Calculated properties

r²SCAN (on a learned potential's structures, which DFT didn't relax again where its forces were small, with any size correction from that potential's own relaxations) predicts that InCl (indium monochloride) (Cmcm, No. 63) (ion: Cl, by: vacancy, directions: 3) (remark: here with no correction for the supercell's size) has a migration barrier for Cl by vacancies in all three directions of 0.69 eV. r²SCAN+rVV10 (on a learned potential's structures, which DFT didn't relax again where its forces were small, with any size correction from that potential's own relaxations) predicts that TlInCl2 (P4mm, No. 99) (ion: Cl, by: vacancy, directions: 3) has a migration barrier for Cl by vacancies in all three directions of 0.31 eV.